DFT results

| Compound | System | Functional | Energy of the transition state relative to the gas-phase reactant [eV] | Energy of the transition state less that on the clean surface, both relative to the gas [eV] |
|---|---|---|---|---|
| reaction Ni(CH2CHCH2)(Cp)* → Ni(cyclo[CCHCHCHCH])(CH2CHCH2)* + H* on Al/Ni-terminated NiAl(110) precovered with 2.1 CH2CHCH2 per nm² | A = 0.94 nm² | RPBE//rev-vdW-DF2 | 1.86 | 0.36 |